clean TiN(100), reaction TiCl4 → TiCl3* + Cl* at a full inhibitor layer of acetylacetone (enol) (bound by Hacac → C5H7O2* + ½ H2; 3.4 per nm²), 1.78 nm² slab cell, gas phase at 10 Pa by transition-state theory on rev-vdW-DF2//r²SCAN+rVV10 (remark: not checked against measurements; the adsorbed precursor is ionized, so this holds only at about one per cell; with estimated vibrations) → log10 of the rate constant from the adsorbed state in s⁻¹ at 250 °C -4.2
amorphous HfO$_2$ with 6.7 OH/nm², reaction HfCl4 → HfCl3* + Cl* at a full inhibitor layer of 3-hexyne (bound by hexyne + H* → C6H11*; 2.5 per nm²), 1.19 nm² slab cell, gas phase at 10 Pa by transition-state theory on optB88-vdW//r²SCAN+rVV10 (remark: not checked against measurements; a lower path may exist; from a constrained structure, not a true saddle; includes a rearrangement of the surface; one patch of a glass that a learned potential made; the top may be a constrained point on the way into the layer; with estimated vibrations) → log10 of the rate constant from the adsorbed state in s⁻¹ at 250 °C -1.6
bare Ru(0001), reaction Hf(NMe2)4 → Hf(NMe2)3* + NMe2* (Hf(NMe2)4 = tetrakis(dimethylamido)hafnium) at a full inhibitor layer of 1,2,4-triazole (bound by triazole → C2H3N3*; 3.8 per nm²), 1.57 nm² cell, gas at 10 Pa by transition-state theory on rev-vdW-DF2//r²SCAN+rVV10 (remark: not checked against measurements; an unconfirmed saddle; the inhibitors move aside, over an unknown barrier; with estimated vibrations) → log10 of the rate constant from the adsorbed state in s⁻¹ at 250 °C -3.8
amorphous Si$_3$N$_4$ with surface densities of 4.3 NH$_2$ and 4.3 NH per nm², reaction [C4H11N]* + HfCl4 → [C4H11N]·HfCl4* at a full inhibitor layer of butylamine (bound by BuNH2 → C4H11N*; 1.7 per nm²), 1.16 nm² slab cell, gas phase at 10 Pa by transition-state theory on HSE06-D3(BJ)//r²SCAN+rVV10 (remark: not checked against measurements; an unconfirmed saddle; its edge-sharing tetrahedra may be unusually reactive; one patch of a glass that a learned potential made; the reference layer relaxed to a lower form; the slab has a lower form; with estimated vibrations) → log10 of the rate constant from the adsorbed state in s⁻¹ at 250 °C -3.4
amorphous Al2O3 with 7.2 OH per nm², reaction O-H* + SiHCl3 → O-SiCl3* + H2, 1.11 nm² cell, gas at 10 Pa by transition-state theory on optB88-vdW//r²SCAN+rVV10 (remark: r2SCAN+rVV10 missed its lab check on sticking probabilities; a higher saddle may lie on the way; includes a surface proton's move; one patch of a glass that a learned potential made; other bonds change too; the slab has a lower form; with estimated vibrations) → log10 of the rate constant from the adsorbed state in s⁻¹ at 250 °C 7.4
methylated a-SiO$_2$ (SiOCH model) with 2.8 Si-CH$_3$ and 1.4 OH per nm², reaction [C4H12NSi]* + Ru(C6H6)(chd) → [C4H12NSi]Ru(C6H6)* + chd (Ru(C6H6)(chd) = (benzene)(1,3-cyclohexadiene)ruthenium) at a full inhibitor layer of bis(dimethylamino)dimethylsilane (bound by SiMe2(NMe2)2 + H* → SiC4H12N* + C2H7N; 0.7 per nm²), 1.45 nm² slab cell, gas phase at 10 Pa by transition-state theory on HSE06-D3(BJ)//r²SCAN+rVV10 (remark: not checked against measurements; from a constrained structure, not a true saddle; one patch of a glass that a learned potential made; the products lie above the transition state; the slab may have a lower form; with estimated vibrations) → log10 of the rate constant from the adsorbed state in s⁻¹ at 250 °C -13.3
clean W(110) surface, reaction MoCl5 → MoCl4* + Cl* at a full inhibitor layer of C6H6 (bound by C6H6 → C6H5* + ½ H2; 2.7 per nm²), less one molecule per cell,, 1.48 nm² slab cell, gas phase at 10 Pa by transition-state theory on optB88-vdW//r²SCAN+rVV10 (remark: not checked against measurements; from a constrained structure, not a true saddle; with estimated vibrations) → log10 of the rate constant from the adsorbed state in s⁻¹ at 400 °C 11.8
clean Mo(110) surface, reaction Mo(NtBu)2(NMe2)2 → Mo(NtBu)(NMe2)2* + NtBu* (Mo(NtBu)2(NMe2)2 = bis(tert-butylimido)bis(dimethylamido)molybdenum) at a full inhibitor layer of butylphosphonic acid (bound by BuPO3H2 → PC4H10O3* + ½ H2; 5.9 per nm²), 1.54 nm² slab cell, gas phase at 10 Pa by transition-state theory on optB88-vdW//r²SCAN+rVV10 (remark: not checked against measurements; a structure isn't fully relaxed; a surface atom is drawn up, over an unknown barrier; from a constrained structure, not a true saddle; its electronic state is in doubt; with estimated vibrations) → log10 of the rate constant from the adsorbed state in s⁻¹ at 250 °C -62.3
clean Cu(111) surface, reaction AlH3(NMe3) → AlH3* + NMe3* (AlH3(NMe3) = trihydrido(trimethylamine)aluminium), 0.88 nm² slab cell, gas phase at 10 Pa by transition-state theory on rev-vdW-DF2//r²SCAN+rVV10 (remark: this method missed its lab check on sticking probabilities; the saddle may be that of another motion; with estimated vibrations) → log10 of the rate constant from the adsorbed state in s⁻¹ at 250 °C 5.9